Calculated properties

Zr3NiRh2 (Cmmm) by DFT (r2SCAN) -> absorption cross section per unit volume of a small sphere in water from 400 to 700 nm 17 μm²/μm³, absorption cross section per unit volume of a small sphere in water from 700 to 1350 nm 5.7 μm²/μm³
NbVPd2 (#123) by DFT (r2SCAN) -> absorption cross section per unit volume of a small sphere in water from 400 to 700 nm 14 μm²/μm³, absorption cross section per unit volume of a small sphere in water from 700 to 1350 nm 3.8 μm²/μm³